First-principles data

Task: estimate the r²SCAN with HSE06 band edges result for F on O's site in ScAlO3 perovskite (Pnma) (site 4c at 0.46 0.25 0.62, in the growth that favours it most) (remark: further charges may be stable).
Answer: formation energy at the VBM for charge state +1 -3.69 eV and formation energy at the VBM for charge state 0 1.92 eV

Task: estimate the r²SCAN with HSE06 band edges result for holmium replacing barium in BaZn(BO$_{3}$)F (#174) (at the allowed chemical potentials that minimize its formation energy).
Answer: defect formation energy E^f for a mid-gap Fermi level 0.98 eV

Q: What does r²SCAN with HSE06 band edges give for fluorine replacing oxygen in delafossite LaCuO$_{2}$ (at the allowed chemical potentials that minimize its formation energy)?
A: The defect formation energy E^f for a mid-gap Fermi level is 1.89 eV.

Q: What does r²SCAN give for the (001) surface of Ni7PtSi8 (P-1) (ending in Ni4Si4 over Ni3PtSi4)?
A: The average surface stress (f$_{xx}$ + f$_{yy}$)/2 (positive in tension) is -0.3 N/m.

Task: estimate the r²SCAN result for a pair made of a silicon antisite on the nitrogen site and a silicon antisite on the nitrogen site in β-Si$_{3}$N$_{4}$.
Answer: (2+/0) transition level above the valence band 0.52 eV and (0/2−) transition level above the valence band 4.31 eV

Task: estimate the HSE06 result for carbon replacing oxygen in SrWO$_{4}$ (#125).
Answer: (+/0) donor level above the valence band 2.60 eV, (+/0) donor level below the conduction band 2.74 eV, (0/2−) transition level above the valence band 4.31 eV and (0/2−) transition level below the conduction band 1.03 eV

Q: What does r²SCAN give for a pair made of chlorine replacing oxygen and an interstitial hydrogen atom in corundum (Al$_{2}$O$_{3}$) (remark: a lower state of Cl_O–H_i(+3) may be missing)?
A: The (3+/2+) triple donor level above the valence band is -0.25 eV.

Q: What does r²SCAN with HSE06 band edges give for Sb on Ge's site in Ag4HgGe2S7 (Cc) (site 4a at 0.14 0.18 0.71, in the growth that favours it most)?
A: The formation energy at the VBM for charge state +1 is -0.21 eV.

Q: What does r²SCAN give for the (10$\bar{1}$) face of double perovskite Sr$_{2}$GdRuO$_{6}$ (O termination above O and O, from the bulk band edges)?
A: The electron affinity (EA) is 4.1 eV.

Task: estimate the HSE06 result for Al on Zn's site in Zn3BeSe4 (P-43m).
Answer: (+/0) donor level above the valence band 2.96 eV and (+/0) donor level below the conduction band 0.03 eV

Q: What does r²SCAN with HSE06 band edges give for interstitial H in BaLa2PtO5 (P4/mbm) (in the growth that favours it most)?
A: The formation energy at the VBM for charge state +1 is -0.40 eV, the formation energy at the VBM for charge state 0 is 2.47 eV and the formation energy at the VBM for charge state -1 is 4.59 eV.

Task: estimate the r²SCAN+rVV10 with HSE06 band edges result for O vacancy in C15H18N2O2S (P-1) (site 2i at 0.37 0.4 0.71, in equilibrium with the phases into which the crystal would decompose).
Answer: defect formation energy E^f for a mid-gap Fermi level 0.09 eV

Q: What does r²SCAN+rVV10 give for the (0001) face of Eu$_{3}$As$_{2}$S$_{8}$ (#167) (As termination above 3 S)?
A: The m$_{loc}$ of the uppermost Eu sites is 6.60 Bohr magnetons.

Q: What does r²SCAN give for the (100) face of Sc$_{6}$AsS$_{4}$ (#63) (Sc$_{6}$AsS$_{4}$ termination above Sc$_{6}$AsS$_{4}$)?
A: The As surface-atom displacement along the outward normal, referenced to the slab center is 0.03 Å and the S surface-atom displacement along the outward normal, referenced to the slab center is 0.10 Å.

Task: estimate the HSE06 result for interstitial titanium (Ti$_{\mathrm{i}}$) diffusion in bixbyite Y$_{2}$O$_{3}$ (+4 charge state) (remark: r2SCAN's barrier changed by -0.51 eV from the smaller supercell to the larger, so it may not be converged in the cell's size; r2SCAN's value in the smaller cell, where this and the later corrections are taken, differs from the larger cell's by 0.52 eV; this method missed its lab check).
Answer: 3D migration barrier 1.85 eV

Q: What does r²SCAN+rVV10 give for ScInBr$_{4}$ (#12)?
A: The exfoliation energy is 12.4 meV/Å^2, the energy per atom required to isolate a layer from the bulk is 66 meV atom⁻¹, the monolayer E$_{vac}$ − E$_{VBM}$ is 5.98 eV and the monolayer electron affinity is 4.40 eV.

Task: estimate the r²SCAN result for the (001) face of CaGe (#63) (a half-occupied layer of CaGe termination above CaGe).
Answer: Ca surface-atom displacement along the outward normal, referenced to the slab center 0.00 Å and Ge surface-atom displacement along the outward normal, referenced to the slab center -0.01 Å

Task: estimate the HSE06 result for a zinc antisite on the sulfur site in zinc blende ZnS.
Answer: zero-phonon line energy E$_{ZPL}$ for capture of a hole by the defect with charge +1 1.91 eV, E$_{rel}$ (h⁺ capture at q = +1) 0.64 eV, mean phonon energy E$_{ph}$ for capture of a hole by the +1 charge state 23 meV, lower bound to the Huang-Rhys S factor for hole capture at a centre in charge state +1 27.9, classical barrier for nonradiative hole capture in charge state +1 0.64 eV and photoluminescence peak energy for radiative recombination of a valence-band hole with the defect in charge state +1 1.28 eV

Q: What does HSE06 give for oxygen replacing nitrogen in L-Mg$_{2}$NF?
A: The (+/0) donor level above the valence band is 3.56 eV and the (+/0) donor level below the conduction band is 0.04 eV.

Q: What does r²SCAN with HSE06 band edges give for a missing sulfur atom in Ag$_{2}$MgSiSe$_{3}$S (#8)?
A: The unpaired electron count at charge +2 is 0.00, the unpaired electron count at charge 0 is 0.00 and the unpaired electron count at charge -1 is 1.

Task: estimate the r²SCAN result for the (100) face of BaMg$_{4}$Sn$_{2}$ (#136) (Sn termination above Mg).
Answer: average surface stress (f$_{xx}$ + f$_{yy}$)/2 (positive in tension) -0.1 N/m

Q: What does r²SCAN give for the (001) face of YCoGe (#62) (Y termination above Ge)?
A: The Y surface-atom displacement along the outward normal, referenced to the slab center is -0.10 Å.

Task: estimate the r²SCAN result for the (112) face of ThNi$_{2}$B$_{2}$C (#139) (B termination above ThNi$_{2}$C).
Answer: average surface stress (f$_{xx}$ + f$_{yy}$)/2 (positive in tension) 2.0 N/m

Task: estimate the r²SCAN result for the (10$\bar{1}$0) face of GdPdSb (#186) (a half-occupied layer of Gd termination above PdSb).
Answer: Gd surface-atom displacement along the outward normal, referenced to the slab center -0.49 Å